When an N atom (bonded to 2 C and Hf, and to Si of the surface) of intact adsorbed Hf(NMe2)4 on a-Si3N4 terminated by F (4.3 nm⁻²) and NH (4.3 nm⁻²) (at a coverage of 0.86/nm²) is calculated with PBEsol ΔSCF on r²SCAN+rVV10 geometries (remark: not checked against measurements; one small patch, and a learned potential made the glass; the surface is metastable, as it has a lower form), the N 1s XPS peak shift in binding energy, with N bonded to 2 C and one Hf in vapor-phase Hf(NMe2)4 set to zero is 0.80 eV.
We ran r²SCAN ΔSCF on r²SCAN+rVV10 geometries on an N atom (in C6H19AlN3; bonded to 2 C and Al, and to Hf of the surface) of reacted Al(NMe2)3 (turned into C6H19AlN3 (with H from the slab, on Hf and O)) on a-HfO2 with OH coverage of 6.7 nm⁻² (at a coverage of 0.84/nm²) (remark: not checked against measurements; one small patch, and a learned potential made the glass; other products may be lower) and found that its N 1s XPS chemical shift from N bound to 2 C and one Al in gas-phase Al[N(CH3)2]3 is 0.17 eV, its initial-state part of the N 1s shift (relative to N bonded to 2 C and Al in gaseous Al(NMe2)3) is 1.19 eV and its final-state (screening) part of the N 1s shift (relative to N bonded to 2 C and Al in gaseous Al(NMe2)3) is -1.02 eV.
We ran HSE06 ΔSCF on r²SCAN+rVV10 geometries on an N atom (in C7H14HfN3; bonded to H, N and Hf; accepting an H bond from O, donating an H bond to O) of the adsorbed product of the step O-Hf(C5H5)(NMe2)2* + N2H4 → O-Hf(C5H5)(NMe2)(NHNH2)* + HNMe2 (earlier: HfCp(NMe2)3 binds at O-H and loses NMe2 as HNMe2) on α-cristobalite SiO2 (101) with silanol number α_OH = 4.9 nm⁻² (single silanols) (at a coverage of 0.61/nm²) (remark: not checked against measurements; the product may have lower forms) and found that its N 1s CLS vs. the N site with 2 H and one N as bonded neighbors in gas-phase N2H4 is -1.38 eV.